| Compound | Case | Theory | Remark | Log10 of the rate constant of the reaction from the adsorbed state in s⁻¹ (250 °C) |
|---|---|---|---|---|
| a-HfO2 (6.7 OH/nm²) | reaction [C4H9S]* + InMe3 → Me* + [C4H9S]InMe2 (InMe3 = trimethylindium) at a full inhibitor layer of butanethiol (bound by BuSH + OH* → C4H9S* + H2O; 3.3 per nm²), surface cell area 1.19 nm², p = 10 Pa | transition-state theory on optB88-vdW//r²SCAN+rVV10 | not checked against measurements; from a constrained structure, not a true saddle; one patch of a glass that a learned potential made; the products lie above the transition state; with estimated vibrations | 4.4 |